Computed values

Q: What does r²SCAN give for tetragonal LaMnNiP2 (No. 119)?
A: The plasma energy is 3.39 eV, the square root of the mean-square Fermi velocity is 4.87 ×10⁵ m/s, the ρ0 × λ is 22.9 ×10⁻¹⁶ Ω m², the ħω_p,min is 3.21 eV, the maximum plasma energy ħω_p is 3.73 eV and the resistivity × MFP along the best axis is 20.6 ×10⁻¹⁶ Ω m².

Task: estimate the r²SCAN result for tetragonal BaPd2GaSn (No. 129).
Answer: density 7.76 g cm⁻³

Task: estimate the r²SCAN+rVV10 result for monoclinic C9H12BNO4 (No. 4).
Answer: mean net atomic charge of C from Bader analysis 0.12 e, mean net atomic charge of H from Bader analysis 0.27 e, mean net atomic charge of B from Bader analysis 2.29 e, mean net atomic charge of O from Bader analysis -1.36 e and mean net atomic charge of N from Bader analysis -1.16 e

Q: What does r²SCAN+rVV10 give for NaC10NF14 (P-1)?
A: The electron effective mass is 1.20 m_e.

Q: What does r²SCAN give for orthorhombic Na3PaS4 (No. 65)?
A: The electron effective mass along [001] is 3.9 m_e and the me*[100] is 11 m_e.

Q: What does HSE give for rhombohedral Li8NpTe6 (No. 148)?
A: The calculated lowest direct bandgap is 1.74 eV.

Task: estimate the r²SCAN result for monoclinic Sc3ZrO6 (No. 11).
Answer: Bader volume averaged over Sc sites 8.4 Å³, Bader volume averaged over Zr sites 11.2 Å³ and Bader volume averaged over O sites 12.4 Å³

Task: estimate the r²SCAN result for tetragonal YGe2NbO8 (No. 119).
Answer: 4d orbital population per Nb atom (occupied states) 2.4, niobium 4d band centre (filled states only, valence band top at zero) -3.59 eV, 2p orbital population per O atom (occupied states) 4.9 and oxygen 2p band centre (filled states only, valence band top at zero) -2.14 eV